Calculations on an In atom (neighbours O at 2.08, 2.11, 2.21, 2.25, 2.42 and 2.46 Å; nearest metal Ga at 3.18 Å; 5.35 Å from the defect) at an O vacancy (charge +1; the missing O was bonded to 2 In, 1 Ga and 1 Zn; nearest metals Zn at 1.8 Å, In at 2.0 Å, Ga at 2.1 Å, In at 3.1 Å and Ga at 3.6 Å) in InGaZnO<sub>4</sub> (amorphous, quench rate = 3 K/ps) with HSE06 on r2SCAN geometries (remark: a learned potential made the glass; it may ionize in a larger cell; this form is never the stable one in HSE06) yield a spin-up minus spin-down s-electron count in the atomic PAW sphere of 0.003 electrons, a l = 1 projected spin population in the atom's PAW augmentation sphere of 0.001 electrons and a net spin of d character in the atom's projector augmented-wave sphere of 0.000 electrons.